Calculated properties

| Crystal | Case | Method | Remark | Energy of adsorption before reaction, with negative values for bound states [eV] | Reaction energy from separated reactants to separated products [eV] | Reaction energy excluding product desorption (separated reactants to adsorbed products) [eV] | Desorption energy of the gas-phase product [eV] |
|---|---|---|---|---|---|---|---|
| α-cristobalite SiO2(101) with 4.9 Q3 silanols (single Si-OH) per nm² | reaction O-Mn(EtCp)* + N2H4 → O-Mn(NHNH2)* + EtCpH (co-reactant's ligand exchange; following O-H* + Mn(EtCp)2 → O-Mn(EtCp)* + EtCpH; the grafted Mn is bonded to one O and one OH of the surface), 1.63 nm² simulation cell | RPBE//r²SCAN+rVV10 | not checked against measurements | -0.38 | 0.27 | 0.25 | 0.02 |